MgCu2 (Fd-3m) was studied in DFT-r2SCAN, where its average self-force constant of Mg equals 66 N/m and its average self-force constant of Cu equals 109 N/m.